Simulation summary

half-Heusler TaFeSb (F-43m) was studied in MS1, where its average volume per atom equals 17.0 Å^3/atom.
Ba2Ag2SeTeF2 (#99) (+1.5% biaxial strain in the (100) plane) was studied in DD-RSH-CAM, where its calculated smallest direct gap equals 2.706 eV.